Compound	Space group	Method	Lowest zone-center optical phonon frequency (negative if imaginary) [cm^-1]
In<sub>2</sub>AsSb<sub>2</sub>P<sub>5</sub>	I-4m2	DFT-PBEsol	35.74